First-principles data

Cd4SeTe3 (space group No. 156), +1% (0001) biaxial strain
functional: r²SCAN
theoretical min. direct gap: 0.837 eV

Cs2TlGaF6 (space group Fm-3m)
functional: GGA-PBE
volumetric mass density: 5.315 g/cm3
average nearest-neighbor distance: 2.306 Å
cell length a: 9.349 Å
average Tl-site bond length (6 nearest neighbors): 2.720 Å
experimental value: a = 9.182 Å (cubic elpasolite)

Pb3Sn3C4Ge2 (space group No. 156)
functional: r²SCAN
DOS near EF (about ±0.4 eV): 0.191 states/eV per atom

VTaCN (space group No. 25)
functional: GGA-PBE
DOS near EF (about ±0.2 eV): 0.655 states/eV per atom
DOS spin polarization near EF: -4.80 %
largest local magnetic moment (spin contribution): 0.108 μB

NaCl-type ErS
functional: GGA-PBE
remark: not the ground state
B0: 68 GPa
experimental value: bulk modulus 101.5 GPa (static compression)

ZnMgS2 (space group No. 123)
functional: DFT-LDA
mean atomic volume: 16 Å³/atom

CrTaN2 (space group No. 123), +1.5% (001) biaxial strain
functional: optB86b-vdW
magnetic moment: 0.6 μ_B/atom

HfSSe (space group No. 12)
functional: PBE+D3(BJ)
shortest Hf–neighbor distance in the first coordination shell: 2.543 Å
maximum first-shell bond length around hafnium: 2.666 Å

AlB2-type HfB2 (space group P6/mmm)
functional: SevenNet-l3i5 (machine-learned potential)
G_Hill: 157.4 GPa
E_VRH: 391.7 GPa
elastic constant C11: 484.4 GPa
elastic constant C12: 174.8 GPa
elastic constant C13: 130.6 GPa
elastic constant C33: 464.9 GPa
experimental value: shear modulus 228 GPa, Young's modulus 480 GPa (hexagonal)

GeSi3O8 (space group No. 10)
functional: GGA-PBE
G_Hill: 176.0 GPa
E_VRH: 428.1 GPa
Poisson's ratio (Voigt–Reuss–Hill average): 0.216
longitudinal acoustic velocity (polycrystalline average): 10.21 km s⁻¹
isotropic aggregate VS: 6.143 km s⁻¹

Sb3B5N8 (space group No. 156), in the Al3B5N8 lattice
functional: DFT-LDA
DOS near EF (about ±0.4 eV): 0.146 states/eV per atom

Ga4Te2SeS (space group No. 156), P3m1-ordered, unlike-pair fraction 12%
functional: DFT-LDA
E_f: -0.4 eV atom⁻¹